Computed values

* tetragonal ordered Zr₀.₅Ti₀.₅Ga₃ (space group P4/mmm, #123): r2SCAN quadrupole coupling size (Ti) 2.61 MHz, highest NQR line (Ti) 0.558 MHz
* MgZr2Zn2 (space group P4/mbm): r2SCAN quadrupole coupling size (Zr) 33.6 MHz, highest NQR line (Zr) 9.99 MHz, field gradient Vzz (Zn) -2.06 ×10²¹ V/m², field gradient's asymmetry (Zn) 0.38, quadrupole coupling size (Zn) 6.08 MHz, highest NQR line (Zn) 1.78 MHz